DFT results

## monoclinic Ga₃InO₆ in Cm, monoclinic
DFT (r2SCAN) results
magnetic moment: 0.00 μB per atom

## rhombohedral Ta₃C in R-3m, rhombohedral
DFT (r2SCAN) results
G-modulus: 53 GPa
Young's modulus: 147 GPa

## orthorhombic Hg₂MgSe₂S in Cmc2₁, orthorhombic, Na in an interstitial position
r2SCAN+rVV10 results
relaxation volume Ω_rel of an interstitial sodium atom: 18.4 Å^3
ΔM_tot of the cell on adding one Na atom: 0.00 μ_B

## Ag2(NO3)Br in Pnma
hybrid DFT (HSE06) results
calculated E_g (direct): 3.44 eV
calculated E_g (with SOC): 3.10 eV